First-principles data

- TiHfCN (space group P4/mmm, #123), uniaxial [001] strain of +1.6%: GGA-PBEsol average strain perpendicular to the loading direction -0.271 %
- hcp Er: GGA-PBEsol (remark: not the ground state) mean density of states in a window of roughly ±0.2 eV centred on E_F 8.190 states/eV per atom, Fermi-surface average of v_F 0.510 10⁵ m/s, spin polarization around the Fermi energy -87.55 %, highest spin magnetic moment among all atomic sites 2.332 μ_B [experimental value: ordered moment 9 μB (hcp, for Er, neutron diffraction)]